formula  system  theory  isotropic ¹³C hyperfine coupling constant [MHz]  b(¹³C) (where A∥ = a + 2b) [MHz]  spin-up minus spin-down electron count in the atom's Voronoi cell [electrons]  PAW-sphere s spin population of the atom [electrons]  PAW-sphere p spin population of the atom [electrons]
3C-SiC  nickel-on-silicon substitution, 3C polytype, charge 0, spin 1, about Cs symmetry, nucleus: C with 4 Si at 1.88 to 1.89 Å, 4.76 Å from the atom with the most spin, mean of 4 alike  HSE06 hybrid DFT  5.39  1.22  0.021  0.002  0.012